With PBEsol, we obtain for Cs₂NaAlBr₃F₃ (space group Fmm2) a formation energy per atom of -2.37 eV/atom.
Calculations on Ga₃BNP₃ (space group Cm) with r²SCAN (remark: without LO-TO splitting) yield a top zone-centre optical mode of 751 cm^-1.